DFT results

When a surface Rh atom (bonded to 9 Rh, and to Cl of the adsorbate; level with the adsorbate-free surface's top heavy atom; one of 5 alike) beside the adsorbed product of the step MoOCl4 → MoOCl3* + Cl* on bare Rh(111) (coverage 1.01 per nm²) is calculated with r2SCAN ΔSCF on r2SCAN+rVV10 geometries (remark: its lab check passed, but had no case like this; the product may have lower forms), the binding energy of the Rh 3d5/2 photoemission line (zero at the Fermi level, calibrated using one measured line) is 306.88 eV, the Rh 3d5/2 relative binding energy (substrate line set to zero) is -0.34 eV, the ΔBE_initial(Rh 3d5/2) vs. substrate peak is -0.40 eV and the ΔBE_final(Rh 3d5/2) vs. substrate peak is 0.06 eV.